At the DFT-r2SCAN level, C on O's site next to Ge on Si's site in α-quartz SiO2 (P3221) (charge 0, C1 symmetry, atom: the defect's C, with 1 Si and 1 Ge as neighbours) shows an on-site force constant (stiffest axis, with all other atoms held) of 41.2 eV/Å², an on-site force constant (middle axis, with all other atoms held) of 9.08 eV/Å² and an on-site force constant (softest axis, with all other atoms held) of 3.57 eV/Å².
According to DFT-HSE06, an O vacancy in amorphous In-Ga oxide (In:Ga = 1:2) (180-atom sample no. 1, Fermi level at the conduction band minimum, against ½O2) (remark: a learned potential made the glass; not checked against measurements; a lower path may be missing) has a lowest formation energy plus long-range migration barrier (charge +2) of 3.54 eV.
According to PBEsol ΔSCF on r²SCAN+rVV10 geometries, an O atom (bonded to Mo, and to 2 Ru of the surface) of intact adsorbed MoO2Cl2 on (2×2)-O/Ru(0001) (0.25 ML, hcp hollow) (adsorbate coverage of 0.99 per nm²) (remark: its lab check passed, but had no case like this; at best metastable, as a reacted form is lower) has a core-level O 1s binding energy (from the Fermi level, calibrated to one measured line) of 530.13 eV.
According to ωB97M-V/SMD//B3LYP-D4, intermediate IM2 in the Si-Ge bond-breaking reaction of HF2⁻(aq) with the SiGe model cluster SiH2(OH)-Ge(SiH3)3 (3 further explicit waters, etchant at 1 mol/L, associative path; at this point: with the bond broken and a new group on the center) has an intrinsic atomic orbital charge on the central Si of 1.44 e, an intrinsic atomic orbital charge on the leaving Ge of -0.62 e and a Si-F Wiberg bond order (new bond) of 0.60.
At the LAK on r²SCAN geometries level, a Zn atom (bonded to 4 O; 3.16 Å from the defect) at an O vacancy (charge 0; the missing O was bonded to 2 In and 1 Ga; nearest metals Ga at 1.5 Å, In at 1.8 Å, In at 2.4 Å, Zn at 3.2 Å and Zn at 3.2 Å) in amorphous InGaZnO4 (cooled at 3 K/ps) (remark: such values missed their lab check; a learned potential made the glass) shows a quadrupole coupling C_Q of ⁶⁷Zn of 20.7 MHz.
At the rev-vdW-DF2//r²SCAN+rVV10 level, the reaction O-H* + Ru(EtCp)2 → O-Ru(EtCp)* + EtCpH (Ru(EtCp)2 = bis(ethylcyclopentadienyl)ruthenium) at a full inhibitor layer of 3-hexyne (bound by hexyne + H* → C6H11*; 2.5 per nm²), less one molecule per cell, on amorphous HfO2 with 6.7 OH/nm² (1.19 nm² periodic slab model) (remark: not checked against measurements; crowded by its periodic images; from a constrained structure, not a true saddle; one patch of a glass that a learned potential made) shows an activation barrier (from the adsorbed state) of 2.37 eV.
At the BEEF-vdW on rescaled rev-vdW-DF2 geometries level, the NbSi2(10-12) slab with one B atom substituted at the Nb site 0.7 Å below its Si-terminated surface (off-site relaxation of B) (remark: the same calculation in rev-vdW-DF2 missed its lab check on pure metals; metastable, as the impurity lies over 1 eV lower away from the site; reference state: metastable, as the impurity lies lower away from the site) shows a segregation energy (from the like site 4.1 Å deep, negative if this site is favored) of -1.76 eV.
According to r²SCAN on HSE06 geometries, the Zr vacancy (VZr) in ordered Hf0.5Zr0.5O2 (Pc, monoclinic) (polar orthorhombic phase, Hf and Zr in alternate (001) planes, charge -1, spin 1/2, about C1 symmetry, nucleus: Zr with 7 O at 2.09 to 2.32 Å, 2.98 Å from the atom with the most spin) (remark: the state is in doubt; the isotropic part is numerically unsure by about 3 MHz; the isotropic part lacks core polarization; in a test radical the isotropic part was over 25% off the all-electron value) has an isotropic ⁹¹Zr hyperfine coupling a of -18.0 MHz.
According to r²SCAN + T-matrix and Boltzmann transport, Ru incorporated on the B sublattice (RuB) in cubic boron monoarsenide (1×10²⁰ cm⁻³ of defects in the +1 charge state, neglecting phonon-carrier scattering) (remark: this method missed its lab check on dopants that give free carriers) has a lattice thermal conductivity at 300 K (free paths limited by boundaries to 20 nm) of 18.6 W/(m K), a lattice thermal conductivity at 300 K (free paths limited by boundaries to 100 nm) of 48.7 W/(m K) and a lattice thermal conductivity at 300 K (free paths limited by boundaries to 1000 nm) of 92.0 W/(m K).
At the DFT-r2SCAN level, a Ga atom (neighbours O at 1.82, 1.88 and 1.90 Å; H at 1.55 Å; nearest metal Ga at 2.96 Å; 1.55 Å from the defect) at an O vacancy holding one H (charge 0; as H on metal; the missing O was bonded to 3 Ga; nearest metals Ga at 1.7 Å, Ga at 1.8 Å, Ga at 2.0 Å, Ga at 3.2 Å and Ga at 3.5 Å) in amorphous Ga-Zn-O with Ga:Zn = 5:1 (remark: a learned potential made the glass; this form is never the stable one in HSE06) shows a net s spin on the atom (in its PAW sphere) of 0.006 electrons, a net p spin on the atom (in its PAW sphere) of 0.014 electrons and a net d spin on the atom (in its PAW sphere) of 0.008 electrons.
According to rev-vdW-DF2, atomic Br adsorbed on Al/Sc-terminated Al3Sc(111) precovered with 13.8 Al per nm² (1.16 nm² cell) has a shortest bond from adsorbate Br to surface Al of 2.64 Å.
According to PBE0-D3(BJ)//ωB97X-D3(BJ), the gas-phase ion-pair formation e⁻ + RhH(CO) → RhH⁻ + CO⁺ + e⁻ (remark: not checked against measurements) has a thermochemical threshold energy at 0 K of 15.28 eV.
According to ωB97X-D3(BJ), gaseous GaH(NMe2)2⁺ (doublet, cation of: bis(dimethylamido)hydridogallium) has a Ga-H distance (center to ligand) of 1.532 Å, a shortest Ga-N distance (center to ligand) of 1.776 Å, a longest Ga-N distance (center to ligand) of 1.994 Å, a smallest H-Ga-N angle of 111 degrees, a largest H-Ga-N angle of 138 degrees and a N-Ga-N angle of 111 degrees.
At the r²SCAN+rVV10 level, the etch step (*Si)SiBr3 → *SiBr + SiBr2(g) (SiBr2 leaving; once the site has reacted with 2 HBr) on dimer-reconstructed Si(100)-(2×1) surface with each dimer atom capped by one Br (in-plane supercell area: 1.18 nm2) (remark: includes the strain of a crowded layer) shows a zero-point correction to the activation barrier of -0.04 eV and a zero-point correction to the reaction energy (to the separated products) of -0.05 eV.
At the PBE0-D3(BJ)//ωB97X-D3(BJ) level, gas-phase Fe(C4H6)(CO) fragmentation yielding Fe(C4H6) and CO (ligand: butadiene) (remark: not checked against measurements) shows a bond dissociation energy at 0 K of 1.65 eV.
According to DFT-HSE06, an O vacancy near the interface of amorphous Al2O3 on amorphous In3GaZn2O8 (2.2 Å into the amorphous Al2O3 from interface 1, total charge +2, reaction: H in the O vacancy + H on a nearby anion → the vacancy + H2) (remark: one path at one site in one model; the reactants have a lower arrangement; not checked against measurements) has a forward barrier of 0.93 eV and a reaction energy (final less initial state) of 0.74 eV.
At the transition-state theory on optB88-vdW//r²SCAN+rVV10 level, the reaction OH* + EtOH → OEt* + H2O (EtOH = ethanol) on amorphous WO3, OH coverage 4.1 nm⁻² (native WOx model) (1.46 nm² surface unit cell, gas-phase pressure of 10 Pa) (remark: r2SCAN+rVV10 missed its lab check on sticking probabilities; one patch of a glass that a learned potential made) shows a Arrhenius activation energy of the reaction from the adsorbed state (250 °C) of 1.32 eV, a log10 of the rate constant of the reaction from the adsorbed state in s⁻¹ (250 °C) of 0.3, a log10 of the reverse rate constant in s⁻¹ (250 °C) of 8.6 and a log10 of the reaction probability per collision (250 °C) of -8.9.
At the transition-state theory on optB88-vdW//r²SCAN+rVV10 level, the reaction N-H* + HfCp2Cl2 → N-Hf(C5H5)Cl2* + CpH (HfCp2Cl2 = dichlorobis(cyclopentadienyl)hafnium) on amorphous Si3N4 surface with 4.3 NH2 nm⁻² and 4.3 NH nm⁻² (1.16 nm² surface unit cell, gas-phase pressure of 10 Pa) (remark: r2SCAN+rVV10 missed its lab check on sticking probabilities; a higher saddle may lie on the way; its edge-sharing tetrahedra may be unusually reactive; one patch of a glass that a learned potential made; the adsorbed and transition states count from slightly different forms of the surface; the slab has a lower form; with estimated vibrations) shows a log10 of the net rate per site in s⁻¹, ignoring competing reactions (150 °C) of -9.0, a log10 of the net rate per site in s⁻¹, ignoring competing reactions (250 °C) of -7.8, a log10 of the net rate per site in s⁻¹, ignoring competing reactions (350 °C) of -6.9 and a log10 of the net rate per site in s⁻¹, ignoring competing reactions (450 °C) of -6.3.
According to optB88-vdW//rev-vdW-DF2, the splitting of surface-bound C2H2 into surface-bound CHC and one hydrogen adatom on the nickel/silicon-terminated (010) face of NiSi (b the shortest axis, c the longest) (remark: the same calculation in rev-vdW-DF2 missed its lab check) has an activation barrier from the adsorbed reactant of 1.54 eV and an energy of the transition state relative to the gas-phase reactant of -1.14 eV.
According to r²SCAN-D4//ωB97X-D3(BJ), the gas-phase dissociative electron attachment e⁻ + Hf(NMe2)3(OMe) → Hf(NMe2)2(OMe) + NMe2⁻ (remark: not checked against measurements) has a thermochemical threshold energy at 0 K of 3.41 eV.
At the LDA on r²SCAN+rVV10 geometries level, a free-standing (101) slab of tetragonal (P42/nmc) ZrO2 with 5 cation layers (indexing cell 3.6 Å × 3.6 Å × 5.2 Å, H2O uptake of 3 per 45 Å² per side) (remark: not checked against measurements; sensitive to the arrangement of H) shows a magnitude of the difference between its faces' vacuum levels of 0.00 eV.
According to PBEsol (partly with r²SCAN force constants) + T-matrix and Boltzmann transport, Bi on Al's site in alpha-Al2O3 (R-3c) (neutral, 1e20 defects/cm³) (remark: the same calculation in r2SCAN missed its lab check; may not be converged in the phonon mesh) has a lattice thermal conductivity at 300 K (perpendicular to c) of 22.8 W/(m K) and a lattice thermal conductivity at 300 K (along c) of 23.3 W/(m K).
According to DFT-r2SCAN, the C_O substitutional defect in the TaN(001)/m-HfO2(001)/TaN(001) heterostructure (2.2 Å from the terminating plane of the electrode at interface 1, local bonding 2 Hf + 1 Ta, density per area 7.5×10¹³ cm⁻²) (remark: one site in one model; only its sign was checked against measurements) has a shift of the electron barrier (positive if the effective work function rises) of 0.28 eV.
At the ωB97M-V//PBE0-D3(BJ) level, the gas-phase reaction CrO2(OiPr)2 → CrO2(OH)(OiPr) + propene (remark: not checked against measurements) shows a reaction enthalpy at 298 K of 78.0 kJ/mol, a Gibbs energy of reaction at 298 K and 1 bar of 22 kJ/mol, a Gibbs energy of reaction at 500 K and 1 bar of -19 kJ/mol and a Gibbs energy of reaction at 700 K and 1 bar of -59 kJ/mol.